Simulation summary

optB86b-vdW run on TaVCo2Sb2 (P-4m2) finished: electronic DOS in a window of about ±0.2 eV centered on the Fermi energy = 0.852 states/eV per atom, spin polarization near the Fermi level = 90.78 %, max. atomic spin moment m_s = 1.757 Bohr magnetons
DFT-PBEsol run on NbCr2C2 (R-3m, no. 166), uniaxially strained by +1.5% along [1-100] finished: electronic DOS in a window of about ±0.2 eV centered on the Fermi energy = 0.922 states/eV per atom, E(ε) − E(0) = 2.764 meV/atom, tension-positive uniaxial stress = 5.535 GPa
DFT-r2SCAN run on InB3P2Sb2 (Cmm2, no. 35) finished: electronic DOS in a window of about ±0.2 eV centered on the Fermi energy = 0.418 states/eV per atom
DFT (LDA) run on B2 YAl finished: electronic DOS in a window of about ±0.2 eV centered on the Fermi energy = 0.329 states/eV per atom, average electron speed at the Fermi level = 5.405 10⁵ m/s
TM run on Zr2CSb (P63/mmc, no. 194) finished: electronic DOS in a window of about ±0.2 eV centered on the Fermi energy = 0.493 states/eV per atom
WC run on ScTe (P-6m2) finished: electronic DOS in a window of about ±0.2 eV centered on the Fermi energy = 1.394 states/eV per atom, average electron speed at the Fermi level = 2.460 10⁵ m/s
DFT (LDA) run on HfRh2Zn (Fm-3m, no. 225) finished: electronic DOS in a window of about ±0.2 eV centered on the Fermi energy = 0.226 states/eV per atom, average electron speed at the Fermi level = 4.495 10⁵ m/s
DFT-r2SCAN run on BaNiGa (P63/mmc, no. 194) finished: electronic DOS in a window of about ±0.2 eV centered on the Fermi energy = 0.976 states/eV per atom, polarization-averaged intraband plasma energy = 4.174 eV, Drude ħω_p (ab-plane component) = 4.764 eV, Drude plasma energy ħω_p along the c axis = 2.622 eV, direction-averaged ρλ = 11.99 10⁻¹⁶ Ω m², (ρλ)_ab = 10.05 10⁻¹⁶ Ω m²
DFT-HSE06 run on Co2NbSi2 (I4/mmm, no. 139), under biaxial strain of +0.8% in the (100) plane finished: electronic DOS in a window of about ±0.2 eV centered on the Fermi energy = 0.335 states/eV per atom, E(ε) − E(0) = 2.149 meV/atom, average in-plane stress (tensile positive) = 3.374 GPa
DFT (LDA) run on CoV (Pm-3m, no. 221) finished: electronic DOS in a window of about ±0.2 eV centered on the Fermi energy = 1.543 states/eV per atom, average electron speed at the Fermi level = 2.353 10⁵ m/s, spin polarization near the Fermi level = 25.41 %, max. atomic spin moment m_s = 1.052 Bohr magnetons
DFT-r2SCAN run on Ir2Si (I4/mmm, no. 139), lattice fixed to that of Pt2Si finished: electronic DOS in a window of about ±0.2 eV centered on the Fermi energy = 0.796 states/eV per atom, average electron speed at the Fermi level = 6.650 10⁵ m/s
r2SCAN+rVV10 run on Ag2GaTlO4 (P-3m1) finished: electronic DOS in a window of about ±0.2 eV centered on the Fermi energy = 0.184 states/eV per atom
N12 run on W2SiGe (P2/m), on the lattice of Ti2SiGe (remark: doubtful: a control may not isolate what it is meant to, or may not be quite as described) finished: electronic DOS in a window of about ±0.2 eV centered on the Fermi energy = 0.803 states/eV per atom, average electron speed at the Fermi level = 4.512 10⁵ m/s
DFT-HSE06 run on Hf2ScN (P63/mmc), +2.4% uniaxial strain along [11-20], other dimensions held finished: electronic DOS in a window of about ±0.2 eV centered on the Fermi energy = 0.511 states/eV per atom, E(ε) − E(0) = 8.295 meV/atom, tension-positive uniaxial stress = 6.166 GPa
DFT-HSE06 run on Cu6Ga2N (Fm-3m, no. 225) (remark: doubtful) finished: electronic DOS in a window of about ±0.2 eV centered on the Fermi energy = 0.264 states/eV per atom
LDA+SOC run on α-ThSi2-type LaGe2 (I41/amd, no. 141) finished: electronic DOS in a window of about ±0.2 eV centered on the Fermi energy = 0.398 states/eV per atom
DFT-PBEsol run on CaVO2H (P4/mmm, no. 123) (remark: not the ground state; doubtful) finished: electronic DOS in a window of about ±0.2 eV centered on the Fermi energy = 0.395 states/eV per atom, G_H = 92.53 GPa, Young's modulus E in the Hill approximation = 233.0 GPa, single-crystal elastic constant C11 = 399.1 GPa, single-crystal elastic constant C12 = 144.4 GPa, single-crystal elastic constant C13 = 47.42 GPa
AM05 run on Mg3Sc3Zn2Al (P-62m), on the lattice of Mg3Y3Zn2Al (remark: doubtful: it relaxed to a cell whose proportions differ from the given one's by over 8%) finished: electronic DOS in a window of about ±0.2 eV centered on the Fermi energy = 0.780 states/eV per atom
DFT-HSE06 run on Si7C (Amm2, no. 38), under biaxial strain of -3% in the (010) plane finished: electronic DOS in a window of about ±0.2 eV centered on the Fermi energy = 0.072 states/eV per atom
DFT-HSE06 run on Heusler ZrPd2Al, under biaxial strain of +3% in the (001) plane (remark: doubtful: the k-mesh, or the interpolation on it, may be too coarse) finished: electronic DOS in a window of about ±0.2 eV centered on the Fermi energy = 0.504 states/eV per atom
optB86b-vdW run on Zr3WIn2C2 (P3m1, no. 156) finished: electronic DOS in a window of about ±0.2 eV centered on the Fermi energy = 0.334 states/eV per atom
DFT-r2SCAN run on CaZnGa2Al (I-4m2), -1.5% biaxial strain in the (001) plane finished: electronic DOS in a window of about ±0.2 eV centered on the Fermi energy = 0.177 states/eV per atom, E(ε) − E(0) = 4.140 meV/atom, average in-plane stress (tensile positive) = -2.369 GPa
DFT-HSE06 run on ordered InP0.5Sb0.5 (R3m, no. 160) finished: electronic DOS in a window of about ±0.2 eV centered on the Fermi energy = 0.019 states/eV per atom
vdW-DF run on NbPt2S3Se3 (P3m1, no. 156) finished: electronic DOS in a window of about ±0.2 eV centered on the Fermi energy = 0.300 states/eV per atom
DFT-r2SCAN run on BaZnSi3 (I4mm) finished: electronic DOS in a window of about ±0.2 eV centered on the Fermi energy = 0.296 states/eV per atom, polarization-averaged intraband plasma energy = 5.967 eV, Drude ħω_p (ab-plane component) = 7.124 eV, direction-averaged ρλ = 14.07 10⁻¹⁶ Ω m², (ρλ)_ab = 10.30 10⁻¹⁶ Ω m²
DFT (LDA) run on Ti3Ir2AgGaAl2 (Amm2, no. 38) finished: electronic DOS in a window of about ±0.2 eV centered on the Fermi energy = 0.506 states/eV per atom
DFT-PBEsol run on InCu3O2 (R-3m, no. 166) finished: electronic DOS in a window of about ±0.2 eV centered on the Fermi energy = 0.077 states/eV per atom, G_H = 9.82 GPa, Young's modulus E in the Hill approximation = 27.89 GPa, single-crystal elastic constant C11 = 76.56 GPa, single-crystal elastic constant C12 = 40.61 GPa, single-crystal elastic constant C13 = 51.20 GPa
DFT (LDA) run on YAsTe (P4/nmm, no. 129), at a pressure of 4.5 GPa finished: electronic DOS in a window of about ±0.2 eV centered on the Fermi energy = 0.340 states/eV per atom
DFT-r2SCAN run on HfCu2 (P6/mmm, no. 191), under biaxial strain of +0.75% in the (0001) plane finished: electronic DOS in a window of about ±0.2 eV centered on the Fermi energy = 0.447 states/eV per atom, average electron speed at the Fermi level = 4.722 10⁵ m/s, average in-plane stress (tensile positive) = 1.992 GPa
HSE12 run on MnPd5P (P4/mmm), on the lattice of MnNi5P finished: electronic DOS in a window of about ±0.2 eV centered on the Fermi energy = 0.158 states/eV per atom, spin polarization near the Fermi level = 40.10 %, max. atomic spin moment m_s = 4.266 Bohr magnetons
DFT-HSE06 run on CuO (P42/mmc), +3% biaxial strain in the (100) plane finished: electronic DOS in a window of about ±0.2 eV centered on the Fermi energy = 0.390 states/eV per atom, average electron speed at the Fermi level = 3.806 10⁵ m/s, E(ε) − E(0) = 14.74 meV/atom, average in-plane stress (tensile positive) = 7.009 GPa
DFT-HSE06 run on Y2AlSi2 (Immm), -0.5% biaxial strain in the (001) plane finished: electronic DOS in a window of about ±0.2 eV centered on the Fermi energy = 0.365 states/eV per atom, E(ε) − E(0) = 0.520 meV/atom, average in-plane stress (tensile positive) = -0.882 GPa